{"formula": "gas-phase dissociative electron attachment e⁻ + Me-amd → CH3NCCH3⁻ + NMe", "case": "parent molecule: the neutral radical of the N,N'-dimethylacetamidinato ligand", "xc": "B2GP-PLYP-D3(BJ)//ωB97X-D3(BJ)", "remark": "not checked against measurements", "thermochemical threshold E_th(0 K) [eV]": 2.75}
{"formula": "4H-SiC", "sg": "P6_3mc", "case": "titanium–carbon complex (Ti_{Si}–C_{i}), 4H polytype, charge +2, Cs symmetry, local vibrational mode: the highest of 2, mainly a stretch of C-C", "xc": "HSE06 at r2SCAN's lattice", "harmonic vibrational frequency [cm^-1]": 1754}
{"formula": "InGaZnO4", "sg": "P2/m", "case": "gallium–oxygen divacancy (Vac_{Ga}–Vac_{O}), ordered-cation cell, O site, neighbours 2 Ga + 2 Zn, d_avg = 1.99 Å, M = 1 μB (q = +2), M = 2 μB (q = +1), metastable at q = +2", "xc": "HISS", "remark": "may be a broken-symmetry spin state; one charge is never the lowest (negative U); other motions may carry the capture; such barriers missed their lab check, and real ones can be far lower", "activation barrier for capture of an electron at charge +2, Marcus model [eV]": 0.71}
{"formula": "gaseous C3F8", "case": "name: octafluoropropane", "xc": "binary-encounter-Bethe (BEB) theory on Hartree-Fock orbitals with an ωB97M-V threshold", "remark": "not checked against measurements; its ionization threshold is unsure", "total electron ionization cross section at 200 eV [Å²]": 10.4, "total electron ionization cross section at 500 eV [Å²]": 7.19, "total electron ionization cross section at 1000 eV [Å²]": 4.66}
{"formula": "Cu", "sg": "Fm-3m", "case": "Ti_Cu–Cl_Cu defect pair, separated by 2.35 Å, their lattice sites by 2.53 Å, 4 host atoms adjacent to both, 108-site supercell", "xc": "r2SCAN meta-GGA", "change in relaxation volume upon pair formation [Å^3]": 0.2, "maximum displacement d_max of the host atoms [angstrom]": 0.17, "net Bader charge of titanium [e]": 1.40, "minimum Ti-Cu distance [angstrom]": 2.54, "offset Δr(Ti) from the lattice site [angstrom]": 0.04, "net Bader charge of chlorine [e]": -0.65}
{"formula": "one Li atom on free-standing monolayer 1H-MoSe2 with two neighbouring empty Se columns", "xc": "rev-vdW-DF2 on r2SCAN+rVV10 geometries", "remark": "the same calculation in r2SCAN+rVV10 missed its lab check", "depth of the deepest binding site below the free-atom energy (positive if bound) [eV]": 3.00, "E_TS (through-sheet penetration, free atom = 0) [eV]": -1.59, "ΔE at the most stable site, relative to an adatom on the defect-free sheet [eV]": -1.60, "saddle-point energy for permeation through the sheet, relative to an adatom on the pristine sheet [eV]": -0.19}
{"formula": "amorphous In-Ga-Zn oxide (In:Ga:Zn = 1:1:2)", "case": "Zn atom (bonded to 5 O; 3.52 Å from the defect) at interstitial H (charge -1; as H on metal; nearest metals Zn at 1.7 Å, In at 2.1 Å, Zn at 2.3 Å, Ga at 2.6 Å and In at 3.2 Å)", "xc": "r2SCAN meta-GGA", "remark": "not checked against measurements; a learned potential made the glass; usually not the lowest form at this charge; without the cell's charged background, about 0.2 eV higher per unit of positive charge; with the core hole its sign may differ", "initial-state contribution to the Zn 1s binding energy shift from the average over Zn atoms in the defect-free film [eV]": 0.00, "initial-state Zn 1s core-level binding energy shift relative to the same atom in the defect-free structure [eV]": -0.09}
{"formula": "gaseous ZrF4(OMe2)", "case": "name: (dimethyl ether)tetrafluorozirconium", "xc": "ωB97M-V without VV10//ωB97X-D3(BJ)", "μ_tot [D]": 5.39}
{"formula": "gas-phase reaction AlHBr2 → AlBr + HBr", "xc": "ωB97M-V//PBE0-D3(BJ)", "remark": "this method missed its lab check", "reaction enthalpy at 298 K [kJ/mol]": 201.1}
{"formula": "amorphous Si28B24N54C8H10 cell representing SiBCN with 8 at.% H", "case": "reaction Si-C + H2 → Si-H + H-C of one molecule with one Si-C bond, single bond of length 1.82 Å chosen for a low saddle-point energy, nearest neighbours 3 N and 1 C for the attacked Si, 1 B and 2 Si for the leaving C, angles to the bond at the latter 106° and 133°", "xc": "PBE0-D3(BJ) on r2SCAN+rVV10 geometries", "remark": "not checked against measurements; the glass is a bond-switching model; other bonds change too; this glass's gap and easiest reactions may be those of defects; counted from a lower form of the glass", "relative energy ΔE of the reactant complex (free gas + empty glass = 0) [eV]": -0.21}
{"formula": "reaction 53/3 CuAl2(s) + Cu(dmap)2(g) → 2/3 Al2O3(s) + 10/3 Al4C3(s) + 56/3 CuAl(s) + 2 AlN(s) + 12 H2(g)", "case": "dmap: 1-dimethylamino-2-propoxide", "xc": "optB88-vdW//rev-vdW-DF2", "remark": "this method missed its lab check, putting depositions too far uphill", "electronic energy change of the reaction, ΔE [eV]": -17.44, "Gibbs free energy of reaction at 200 °C and 1 bar partial pressure of each gas [eV]": -25.18, "Gibbs free energy of reaction at 300 °C and 1 bar partial pressure of each gas [eV]": -26.21, "Gibbs free energy of reaction at 400 °C and 1 bar partial pressure of each gas [eV]": -27.25}
{"formula": "a-In-Zn-O (cation ratio In:Zn = 5:1)", "case": "O atom (bonded to 4 In; 3.20 Å from the defect) at interstitial H (charge +1; as a hydroxyl; nearest metals In at 2.5 Å, In at 2.7 Å, In at 2.8 Å, In at 2.8 Å and In at 2.9 Å)", "xc": "LAK on r2SCAN geometries", "remark": "such values missed their lab check; a learned potential made the glass", "electric quadrupole coupling constant C_Q of the O-17 nucleus [MHz]": -1.24}
{"formula": "product complex of the gas-phase reaction Si(CH3)2(N(CH3)2)2 + HOSiH2OSiH2OH → Si(CH3)2(N(CH3)2)(OSiH2OSiH2OH) + HN(CH3)2", "case": "singlet; path: proton relay through the neighboring OH; second reactant: a molecular model of a pair of neighbouring silanols; surface modeled: silica", "xc": "PBE0-D3(BJ)//ωB97X-D3(BJ)", "remark": "not checked against measurements", "H(298 K) − ΣH(free reactants, 298 K) [kJ/mol]": -123.3}
{"formula": "amorphous Al2O3 with 7.2 OH per 100 Å² of surface", "case": "reaction O-[C4H12NSi]* + MoCp2H2 → O-MoH(C5H5)2* + [C4H12NSi]H (MoCp2H2 = bis(cyclopentadienyl)dihydridomolybdenum) at a full inhibitor layer of bis(dimethylamino)dimethylsilane (bound by SiMe2(NMe2)2 + H* → SiC4H12N* + C2H7N; 1.8 per nm²), less one molecule per cell,, surface cell area 1.11 nm², p = 10 Pa", "xc": "transition-state theory on rev-vdW-DF2//r2SCAN+rVV10", "remark": "not checked against measurements; from a constrained structure, not a true saddle; one patch of a glass that a learned potential made; the slab has a lower form; with estimated vibrations", "log10 of the net turnover frequency in s⁻¹ at 150 °C, neglecting competing reactions": -26.7, "log10 of the net turnover frequency in s⁻¹ at 250 °C, neglecting competing reactions": -21.9, "log10 of the net turnover frequency in s⁻¹ at 350 °C, neglecting competing reactions": -18.6}
{"formula": "Rh2Si", "sg": "Pnma", "case": "silicon-on-rhodium-site plus rhodium monovacancy pair", "xc": "RPBE", "remark": "the same calculation in r2SCAN missed its lab check on diffusion in compounds", "activation energy for migration along [100] [eV]": 1.22, "total activation enthalpy of diffusion along [100], ΔH_f + ΔH_m, at stoichiometry and 300 °C [eV]": 4.81, "a-direction migration barrier E_m (reference: lowest metastable intermediate on the path) [eV]": 1.18, "migration barrier along b [eV]": 0.98, "activation energy for diffusion along b (formation + migration), stoichiometric crystal at 300 °C [eV]": 4.58, "diffusion barrier along [010] with the lowest metastable state along the pathway as the energy zero [eV]": 0.94}
{"formula": "amorphous SiO2 with 4.1 OH per nm²", "case": "etch step (*O)2SiF2 + HCl(g) → (*O)SiClF2 + *OH (HCl breaking the Si-O back bond), at a site where one Si atom starts bonded to F at 1.58, F at 1.58, O at 1.59, O at 1.61 Å, 1.45 nm² cell", "xc": "transition-state theory on HSE06-D3(BJ)//r2SCAN+rVV10", "remark": "r2SCAN+rVV10 missed its lab check on barriers; one patch of a glass that a learned potential made; one site of one small amorphous model; the reference surface relaxed to a lower form; the surface is metastable, as it has a lower form", "log10 of the reaction rate per free site (s⁻¹) from the gas at 1 Torr and 25 °C": -15.6, "log10 of the reaction rate per free site (s⁻¹) from the gas at 1 Torr and 250 °C": -7.9, "log10 of the reaction rate per free site (s⁻¹) from the gas at 1 Torr and 600 °C": -3.8, "log10 of the rate coefficient in s⁻¹ for crossing the activation barrier from the adsorbed state, 25 °C": -11.4, "log10 of the rate coefficient in s⁻¹ for crossing the activation barrier from the adsorbed state, 250 °C": -1.6, "log10 of the rate coefficient in s⁻¹ for crossing the activation barrier from the adsorbed state, 600 °C": 3.6}
{"formula": "Al on free-standing divacancy graphene", "xc": "HSE06+rVV10 on r2SCAN+rVV10 geometries", "remark": "not checked against measurements; a trap on the path costs more to leave; leaving the opening costs more", "through-sheet diffusion barrier from where the atom lands [eV]": 0.47}
{"formula": "hydroxylated monoclinic ZrO2(-111), with 2.3 terminal OH, 2.3 bridging OH and 2.3 H2O per nm²", "case": "band of the wag of OH2 bonded to Zr (mixed with the rock of OH2 bonded to Zr; 3 modes per cell), 1.3 nm² cell", "xc": "rev-vdW-DF2", "remark": "such values missed their lab check in r2SCAN+rVV10", "intensity-weighted band center in the harmonic approximation [cm^-1]": 1038}
{"formula": "Cu_Al at the Σ5 (310)[001] STGB in L1₂ Al3Sc", "case": "energetically preferred site, 1.06 nm² of boundary area per solute atom", "xc": "r2SCAN meta-GGA", "shortest Cu-Al distance from the solute [angstrom]": 2.56, "shortest Cu-Sc distance from the solute [angstrom]": 3.08, "Voronoi cell volume of the Cu solute [Å^3]": 15.8}
{"formula": "bare Ru(0001) surface against a hydroxylated ZrO2(-111) surface of the monoclinic phase, with 4.5 bridging OH per nm²", "case": "initial uptake of bis(ethylcyclopentadienyl)ruthenium after the inhibitor (dimethylamino)trimethylsilane (100 Pa; a layer with a one-molecule gap in each cell wherever it stays), precursor pressure of 10 Pa", "xc": "transition-state theory on optB88-vdW//r2SCAN+rVV10 (no better than guessing on published processes)", "remark": "r2SCAN+rVV10 missed its lab check on sticking probabilities; first steps on ideal surfaces, not a film's selectivity; this approach missed its lab check on selectivity; uptake on Ru(0001) may be too high", "log10 uptake rate on Ru(0001) minus log10 uptake rate on ZrO2 at 150 °C": 27.6}
{"formula": "ReGa3", "sg": "P4_2/mnm", "case": "r2SCAN-optimized geometry", "xc": "HSE06 hybrid DFT", "ρλ along the a axis at constant λ [×10⁻¹⁶ Ω m²]": 34.8, "product of bulk resistivity and electron mean free path for current along c, with constant mean free path [×10⁻¹⁶ Ω m²]": 29.0, "ρλ product (constant mean free path, from the direction-averaged conductivity) [×10⁻¹⁶ Ω m²]": 32.7}
{"formula": "gas-phase SiOCl⁺ production via e⁻ + SiOCl(OH) → SiOCl⁺ + OH + 2e⁻", "xc": "r2SCAN-D4//ωB97X-D3(BJ)", "remark": "not checked against measurements", "thermochemical threshold E_th(0 K) [eV]": 14.45}
{"formula": "Cl-adsorbed β-Si3N4(10-10) (13.6 atoms/nm² added to the pristine surface)", "case": "reaction Cl(g) → Cl(surface), cell area 1.32 nm²", "xc": "r2SCAN+rVV10", "remark": "not checked against measurements; a rebuilt layer, which a real surface needn't reach", "mean reaction energy between zero coverage and this coverage [eV]": -2.29}
{"formula": "gas-phase ion-pair formation e⁻ + Rh(allyl) → Rh⁺ + allyl⁻ + e⁻", "xc": "PBE0-D3(BJ)//ωB97X-D3(BJ)", "remark": "not checked against measurements; an atom's spin-orbit lowering may be too small", "thermochemical threshold E_th(0 K) [eV]": 10.01}
{"formula": "clean iridium (111) surface", "case": "ordered monolayer of the thiol C12H26S (R-SH → RS* + ½ H2, R = dodecyl), 4.49 molecules per square nanometre, with 2 in the computational cell", "xc": "r2SCAN+rVV10 on rev-vdW-DF2 geometries", "remark": "not checked against measurements; a thicker slab probably binds a little more strongly", "energy change per molecule on reaction of the gas with the uncoated surface (negative if energy is released) [eV]": -2.86}
{"formula": "HfO2", "sg": "Pca21", "case": "C migration by the vacancy mechanism, path: the lowest for long-range travel along one line, on O's site, paired with a vacancy of O, charge -2", "xc": "HSE06 hybrid DFT", "remark": "not checked against measurements", "migration barrier [eV]": 3.16}
{"formula": "Nb", "case": "vacancy-mediated copper diffusion on the niobium sublattice, path: the lowest for long-range travel", "xc": "r2SCAN meta-GGA", "remark": "an unconfirmed saddle; the same calculation in PBEsol missed its lab check", "minimum eigenvalue of ΔP_ij = P_ij(saddle) − ⟨P_ij(ground state)⟩, averaged over orientations, P being the elastic dipole tensor (positive for expansion) [eV]": -2.7, "middle eigenvalue of ΔP = P_saddle − ⟨P_ground state⟩, with ⟨ ⟩ the average over orientations (positive for lattice expansion) [eV]": 4.8, "max. principal value of the migration dipole tensor, transition state minus orientational average of the ground state (> 0 for expansion) [eV]": 4.8}
{"formula": "Ce-alloyed polar Pca2₁ HfO2 with Ce on 6.25% of cation sites", "case": "film orientation (001), biaxial strain -3%, one Hf30Ce2O64 SQS, switching path: uniform, via Pbcm, oxygen through the cation planes", "xc": "r2SCAN+rVV10", "volume per cation site at the transition state [Å^3]": 32.24, "theoretical band-gap energy (at the transition state) [eV]": 2.32}
{"formula": "V_O–Cl complex near the a-Al2O3/a-InGaZnO4 interface", "case": "distance from interface 1 into the amorphous Al2O3: 2.0 Å", "xc": "HISS", "remark": "one site in one model; a lower structure may be missing; not checked against measurements", "dissociation energy for release of a free Cl atom, E_F = E_VBM of a-InGaZnO4 [eV]": 0.03, "Cl binding energy with E_F at midgap of a-InGaZnO4 (free-atom reference, positive = bound) [eV]": 1.81, "energy gain on capture of a free Cl atom (positive if bound), Fermi level at the a-InGaZnO4 conduction band minimum [eV]": 3.58}
{"formula": "the gas-phase oxidative addition Mo(CO)5 + CH4 → MoH(CH3)(CO)5", "xc": "transition-state theory with Eckart tunneling on PW6B95-D3(BJ)//ωB97X-D3(BJ)", "remark": "the same calculation in ωB97M-V missed its lab check on rates; may be far slower at low pressure", "log10 of the bimolecular rate constant in cm³/(molecule·s) at 100 °C (high-pressure limit)": -28.5, "log10 of the bimolecular rate constant in cm³/(molecule·s) at 200 °C (high-pressure limit)": -25.1, "log10 of the bimolecular rate constant in cm³/(molecule·s) at 300 °C (high-pressure limit)": -22.7, "log10 of the bimolecular rate constant in cm³/(molecule·s) at 400 °C (high-pressure limit)": -21.1}
{"formula": "GaSb", "sg": "F-43m", "case": "shear displacement of 1/2[110] across the (001) slip plane, slip between atomic layers separated by 1.53 Å", "xc": "LDA on r2SCAN geometries", "remark": "not checked against measurements", "unstable stacking-fault energy, relaxed only along the normal [mJ/m²]": 1388}
{"formula": "the gas-phase oxidative addition Ru(CO)3 + H2O → RuH(OH)(CO)3", "xc": "ωB97X-D3(BJ)", "entropy of activation at 298 K and 1 bar (singlet pathway, from separated reactants) [J/(mol K)]": -151.2, "ZPE contribution to ΔH‡ relative to the separated reactants on the singlet surface [kJ/mol]": -0.4}